crystal & symmetry & system & method & remark & result & lab value \\
\hline
tetragonal intermetallic AgCu & P4/mmm & - & PBEsol & - & ΔHf 0.09 eV per atom & - \\
perovskite yttrium orthoscandate & - & under uniaxial strain of +1% in the [100] direction & HSE06 & - & calculated smallest direct gap 6.275 eV; optical transition energy (median) 10.22 eV & - \\
InAlPAs & Pmm2 & - & GW (G0W0@HSE06) & - & calculated smallest direct gap 2.127 eV & - \\
rhombohedral sodium gold iodide Na4AuI5 & R-3m & - & HSE06 & - & average volume per atom 32.7 Å3/atom & - \\
C20H8F2Mn2O8S2 & P-1 & - & rVV10 & doubtful & electron band mass 7.08 m_0 & - \\
rhombohedral hexalithium uranate & R-3m & - & r2SCAN & - & lowest optical-branch frequency at the BZ center (negative for an imaginary mode) 46.01 cm-1; average high-frequency dielectric constant 3.038; long-wavelength refractive index n∞ averaged over polarisation directions 1.743; birefringence Δn (ne − no) -0.065 & - \\
Mg2PN3 & Cmc21 & -1.2% biaxial strain in the (100) plane & SCAN & - & electron band mass 0.41 m_0 & - \\
tetragonal barium platinum mercury nitride Ba2PtHgN & P4/mmm & - & LDA & without LO-TO splitting & top zone-centre optical mode 823 cm-1 & - \\
orthorhombic intermetallic Ni3Pt9Al4 & Amm2 & - & r2SCAN & - & density 15.26 g cm⁻³; nearest-neighbor distance averaged over all atoms 2.566 Å; cell length a 7.903 Å; unit-cell parameter b 7.592 Å; unit cell dimension c 7.399 Å; d_avg (Ni site to first-shell neighbours) 2.701 Å & - \\
rhombohedral CuSiBiS & R3m & - & LAK & - & onset of the high-absorption region (α ≥ 10/μm) 1.653 eV; reflectance at 589 nm 36.30 %; refractive index at a wavelength of 589 nm 3.718; Im(ñ) at 589 nm 1.043; refractive index at a wavelength of 193 nm 1.821; Im(ñ) at 193 nm 2.035 & - \\
orthorhombic C2H6Cl5TaTe & Cmc2_1 & under 2 GPa pressure & r²SCAN+D3(BJ) & - & reciprocal of the direction-averaged inverse hole effective mass 1.411 m_0 & - \\
triclinic cadmium zinc mercury sulfide Cd4ZnHgS6 & P1 & - & HSE06 & - & average volume per atom 24.6 Å3/atom & - \\
monoclinic K3InH2F4 & C2/m & - & r2SCAN & - & calculated smallest direct gap 5.763 eV & - \\
orthorhombic intermetallic NbSn2 & Fddd & under 3 GPa pressure & r2SCAN & - & calculated band gap 0.00 eV & NbSn2 (Fddd) at ambient pressure: band gap = 0 eV (a metal, no gap) \\
orthorhombic intermetallic TiCu2 & Cmcm & under uniaxial strain of +0.75% in the [001] direction & r2SCAN & - & average volume per atom 13.1 Å3/atom & - \\
hexagonal indium aluminum carbide InAl2C & P6_3/mmc & - & AM05 & - & average volume per atom 14.6 Å3/atom & - \\
Zr4Te5S & C2/m & -1.5% biaxial strain in the (010) plane & LDA & - & calculated band gap 0.00 eV & - \\
tetragonal intermetallic Mg2GdAu & I4/mmm & - & PET-OMat-S (machine-learned potential) & - & ΔHf -0.32 eV per atom & - \\
trigonal SrSnTeO6 & P312 & - & PBEsol & - & reciprocal of the direction-averaged inverse hole effective mass 4.057 m_0; Hill-averaged shear modulus GH 45.52 GPa; modulus of elasticity (Hill average) 117.7 GPa; c11 214.9 GPa; c12 104.0 GPa & - \\
ScGaN2 & P3m1 & at 3 GPa & GW (G0W0@PBE) & - & calculated smallest direct gap 3.288 eV & - \\
orthorhombic lanthanum scandium niobium silicide LaScNb2Si2 & Ima2 & - & r2SCAN & - & ΔHf -0.60 eV per atom & - \\
monoclinic C14H10Br2 & P2_1/c & under 1 GPa pressure & r²SCAN+D3(BJ) & - & electron band mass 2.63 m_0 & - \\
orthorhombic intermetallic Ni3Cu3Ga2 & Pmmm & biaxially strained by -3% in the (010) plane & PBEsol & - & average volume per atom 11.1 Å3/atom & - \\
tetragonal intermetallic Ta3Ag2 & I4/mmm & - & EAM (force field) & doubtful: it relaxed to a cell whose proportions differ from the given one's by over 8% & K0 139 GPa & - \\
trigonal intermetallic Nb3Al2Mo4 & P-3m1 & - & MACE-MPA-0 (machine-learned potential) & - & average volume per atom 16.3 Å3/atom & - \\
Cs2PuO2F4 & C2/m & - & HSE06 & - & calculated band gap 3.93 eV & - \\
stannite Cu2ZnGeS4 & I-42m & - & N12 & - & calculated band gap 0.85 eV & band gap = 2.25 eV (stannite, 300 K, direct) \\
CuAlTe2 & I-42d & -2.25% uniaxial strain along [001] & r2SCAN & - & average volume per atom 27.2 Å3/atom & - \\
orthorhombic gold germanide Au3Ge & Pmmn & - & PET-OMat-S (machine-learned potential) & - & average volume per atom 18.1 Å3/atom & - \\
rhombohedral intermetallic BaPd2Ga & R-3m & biaxially strained by -1.5% in the (0001) plane & r2SCAN & - & calculated band gap 0.00 eV & - \\
tetragonal PbGe4S3Te2 & I4mm & - & SevenNet-0 (machine-learned potential) & without LO-TO splitting & top zone-centre optical mode 242 cm-1 & - \\
3C-carborundum & F-43m & biaxially strained by +1% in the (111) plane & AM05 & - & static εr 10.5 & unstrained SiC (3C, F-43m): static permittivity = 10 \\